a shorted capacitor of tetragonal (P42/nmc) ZrO2 (100) between O-ended RuO2(100) electrodes, 8 cation planes thick, clamped to the polar phase's lattice, pseudocubic indices, fourfold axis in the plane along the polar phase's long axis, rutile RuO2 strained to fit the film, single domain; r2SCAN+rVV10 (remark: not checked against measurements; an electrode reconstructed; an interface reacted; an electrode reconstructed in the reference capacitor; the film didn't stay polar in the reference capacitor); energy relative to the same capacitor with a film that started polar -9 meV per formula unit